Calculated properties

| Compound | Space group | Theory | Result |
|---|---|---|---|
| La6RuPt3 | P21/c | r²SCAN | electric field gradient V_zz at Ru 3.84 ×10²¹ V/m²; η_Q(Ru) 0.56; absolute value of eQV_zz/h at the ruthenium nucleus 42.7 MHz; frequency of the uppermost Ru NQR line 12.1 MHz |
| orthorhombic K₂Fe₄Cm₂O₁₁ | Cmmm, no. 65 | r2SCAN+U | electric field gradient V_zz at K 1.96 ×10²¹ V/m²; η_Q(K) 0.38; absolute value of eQV_zz/h at the potassium nucleus 2.86 MHz; frequency of the uppermost K NQR line 1.46 MHz |
| Ni4Pt5Ag | P4/mmm | r²SCAN | electric field gradient V_zz at Ag -2.60 ×10²¹ V/m²; η_Q(Ag) 0.00 |
| monoclinic Cr2 Pd1 Se12 Ta4 | C2/m, no. 12 | r2SCAN+rVV10 | electric field gradient V_zz at Cr -0.94 ×10²¹ V/m²; η_Q(Cr) 0.09; absolute value of eQV_zz/h at the chromium nucleus 3.41 MHz; frequency of the uppermost Cr NQR line 1.71 MHz |
| Zn2SiO4 | I-42d | r²SCAN | electric field gradient V_zz at O -7.53 ×10²¹ V/m²; η_Q(O) 0.41; absolute value of eQV_zz/h at the oxygen nucleus 4.66 MHz; frequency of the uppermost O NQR line 1.36 MHz |
| orthorhombic Eu1 I1 O9 V2 | Pbcm, no. 57 | r²SCAN | electric field gradient V_zz at I -52.7 ×10²¹ V/m²; η_Q(I) 0.07; absolute value of eQV_zz/h at the iodine nucleus 877 MHz; frequency of the uppermost I NQR line 263 MHz |
| monoclinic Co2 Dy3 Ge4 | C2/m, no. 12 | r²SCAN | electric field gradient V_zz at Co 4.76 ×10²¹ V/m²; η_Q(Co) 0.89; absolute value of eQV_zz/h at the cobalt nucleus 48.4 MHz; frequency of the uppermost Co NQR line 9.49 MHz |
| AgInHfTe3 | P21/m | r2SCAN+rVV10 | electric field gradient V_zz at Ag -0.87 ×10²¹ V/m²; η_Q(Ag) 0.35; electric field gradient V_zz at In 3.24 ×10²¹ V/m²; η_Q(In) 0.32; absolute value of eQV_zz/h at the indium nucleus 60.5 MHz; frequency of the uppermost In NQR line 10.0 MHz |
| cinnabar-type HgSe | - | r2SCAN+rVV10 | electric field gradient V_zz at Se -25.2 ×10²¹ V/m²; η_Q(Se) 0.49 |
| orthorhombic P1 S1 Se2 Tl1 | Immm, no. 71 | r2SCAN+rVV10 | electric field gradient V_zz at S -19.9 ×10²¹ V/m²; η_Q(S) 0.68; absolute value of eQV_zz/h at the sulfur nucleus 33.4 MHz; frequency of the uppermost S NQR line 17.9 MHz |
| trigonal Ge1 Li1 Sb1 Se3 | P3m1, no. 156 | r²SCAN | electric field gradient V_zz at Li 0.012 ×10²¹ V/m²; η_Q(Li) 0.00; absolute value of eQV_zz/h at the lithium nucleus 0.012 MHz; frequency of the uppermost Li NQR line 0.006 MHz; electric field gradient V_zz at Ge -0.95 ×10²¹ V/m²; η_Q(Ge) 0.00 |
| hexagonal Cs3 I9 Y2 | P6₃/mmc, no. 194 | r2SCAN+rVV10 | electric field gradient V_zz at Y 0.93 ×10²¹ V/m²; η_Q(Y) 0.00 |
| monoclinic Ag3 Cl8 Pb1 | Cm, no. 8 | r2SCAN+rVV10 | electric field gradient V_zz at Pb 13.6 ×10²¹ V/m²; η_Q(Pb) 0.65 |
| monoclinic Cu1 S4 Y5 | C2/m, no. 12 | r²SCAN | electric field gradient V_zz at Cu -2.05 ×10²¹ V/m²; η_Q(Cu) 0.77; absolute value of eQV_zz/h at the copper nucleus 10.9 MHz; frequency of the uppermost Cu NQR line 5.96 MHz |
| orthorhombic C1 Si1 Ta3 | Cmcm, no. 63 | r²SCAN | electric field gradient V_zz at Si 0.69 ×10²¹ V/m²; η_Q(Si) 0.55; electric field gradient V_zz at C -1.18 ×10²¹ V/m²; η_Q(C) 0.54 |
| monoclinic Bi1 Cs1 Mg1 Se3 | P2₁/m, no. 11 | r2SCAN+rVV10 | electric field gradient V_zz at Cs -4.62 ×10²¹ V/m²; η_Q(Cs) 0.86; absolute value of eQV_zz/h at the cesium nucleus 0.383 MHz; frequency of the uppermost Cs NQR line 0.076 MHz; electric field gradient V_zz at Bi -11.3 ×10²¹ V/m²; η_Q(Bi) 0.17 |
| UO3 | Pm-3m | r²SCAN | electric field gradient V_zz at U 0.00 ×10²¹ V/m²; electric field gradient V_zz at O 3.90 ×10²¹ V/m²; η_Q(O) 0.00; absolute value of eQV_zz/h at the oxygen nucleus 2.41 MHz; frequency of the uppermost O NQR line 0.724 MHz |
| triclinic C₁₂H₁₂Br₂CdN₂O₂ | P-1, no. 2 | r2SCAN+rVV10 | electric field gradient V_zz at O 15.9 ×10²¹ V/m²; η_Q(O) 0.66; absolute value of eQV_zz/h at the oxygen nucleus 9.84 MHz; frequency of the uppermost O NQR line 2.75 MHz; electric field gradient V_zz at Br -17.9 ×10²¹ V/m²; η_Q(Br) 0.45 |
| orthorhombic As2 Ca1 Li4 P2 Yb2 | Immm, no. 71 | r²SCAN | electric field gradient V_zz at Li 0.03 ×10²¹ V/m²; electric field gradient V_zz at Ca -1.93 ×10²¹ V/m²; η_Q(Ca) 0.71; absolute value of eQV_zz/h at the calcium nucleus 1.90 MHz; frequency of the uppermost Ca NQR line 0.386 MHz; electric field gradient V_zz at As 5.14 ×10²¹ V/m² |
| La4PdPt3 | Pmm2 | r²SCAN | electric field gradient V_zz at Pd 6.11 ×10²¹ V/m²; η_Q(Pd) 0.19; absolute value of eQV_zz/h at the palladium nucleus 97.5 MHz; frequency of the uppermost Pd NQR line 29.1 MHz |
| FeSc7Br12 | R-3 | r2SCAN+rVV10 | electric field gradient V_zz at Fe 7.93 ×10²¹ V/m²; η_Q(Fe) 0.01 |
| hexagonal C2 Ge1 P1 V4 | P-6m2, no. 187 | r²SCAN | electric field gradient V_zz at Ge -17.3 ×10²¹ V/m²; η_Q(Ge) 0.00; absolute value of eQV_zz/h at the germanium nucleus 81.9 MHz; frequency of the uppermost Ge NQR line 13.6 MHz; electric field gradient V_zz at C 0.23 ×10²¹ V/m²; η_Q(C) 0.00 |
| triclinic C₁₂H₁₁N₅O₂S | P-1, no. 2 | r2SCAN+rVV10 | electric field gradient V_zz at S 20.9 ×10²¹ V/m²; η_Q(S) 0.73; absolute value of eQV_zz/h at the sulfur nucleus 35.1 MHz; frequency of the uppermost S NQR line 19.0 MHz |
| trigonal C1 Ga1 N1 Ti3 | P-3m1, no. 164 | r²SCAN | electric field gradient V_zz at N 0.14 ×10²¹ V/m²; η_Q(N) 0.00; absolute value of eQV_zz/h at the nitrogen nucleus 0.070 MHz; frequency of the uppermost N NQR line 0.053 MHz |
| tetragonal Cd1 Cs1 F4 K1 | I4mm, no. 107 | r²SCAN | electric field gradient V_zz at Cs -5.19 ×10²¹ V/m²; η_Q(Cs) 0.00; absolute value of eQV_zz/h at the cesium nucleus 0.431 MHz; frequency of the uppermost Cs NQR line 0.092 MHz; electric field gradient V_zz at K -0.41 ×10²¹ V/m²; η_Q(K) 0.00 |
| monoclinic Hf1 P6 Zr5 | C2/m, no. 12 | r²SCAN | electric field gradient V_zz at Hf 0.40 ×10²¹ V/m²; η_Q(Hf) 0.42; absolute value of eQV_zz/h at the hafnium nucleus 32.6 MHz; frequency of the uppermost Hf NQR line 6.86 MHz |
| tetragonal Sb1 Te7 Y4 | P-4m2, no. 115 | r2SCAN+rVV10 | electric field gradient V_zz at Sb -40.4 ×10²¹ V/m²; η_Q(Sb) 0.00; absolute value of eQV_zz/h at the antimony nucleus 531 MHz; frequency of the uppermost Sb NQR line 159 MHz |
| tetragonal ordered Ba₂.₅Sr₀.₅In₂ | P4/mmm, no. 123 | r²SCAN | electric field gradient V_zz at Sr 2.67 ×10²¹ V/m²; η_Q(Sr) 0.00; absolute value of eQV_zz/h at the strontium nucleus 19.7 MHz; frequency of the uppermost Sr NQR line 3.28 MHz |
| delta-WN | - | r²SCAN | electric field gradient V_zz at W 16.8 ×10²¹ V/m²; η_Q(W) 0.00; electric field gradient V_zz at N 0.76 ×10²¹ V/m²; η_Q(N) 0.00; absolute value of eQV_zz/h at the nitrogen nucleus 0.378 MHz; frequency of the uppermost N NQR line 0.283 MHz |
| monoclinic B2 Se7 Tl2 | C2/c, no. 15 | r2SCAN+rVV10 | electric field gradient V_zz at Tl 4.37 ×10²¹ V/m²; η_Q(Tl) 0.35; electric field gradient V_zz at B 0.168 ×10²¹ V/m²; η_Q(B) 0.71; absolute value of eQV_zz/h at the boron nucleus 0.165 MHz; frequency of the uppermost B NQR line 0.089 MHz |
| cubic Cu1 S4 Sn2 | Fd-3m, no. 227 | r²SCAN | electric field gradient V_zz at Cu 0.00 ×10²¹ V/m²; electric field gradient V_zz at Sn -0.95 ×10²¹ V/m²; η_Q(Sn) 0.00; electric field gradient V_zz at S 1.61 ×10²¹ V/m²; η_Q(S) 0.00; absolute value of eQV_zz/h at the sulfur nucleus 2.71 MHz |
| orthorhombic Bi2 Cl8 K1 | Cmmm, no. 65 | r2SCAN+rVV10 | electric field gradient V_zz at K 0.93 ×10²¹ V/m²; η_Q(K) 0.92; absolute value of eQV_zz/h at the potassium nucleus 1.36 MHz; frequency of the uppermost K NQR line 0.770 MHz; electric field gradient V_zz at Bi 6.28 ×10²¹ V/m²; η_Q(Bi) 0.10 |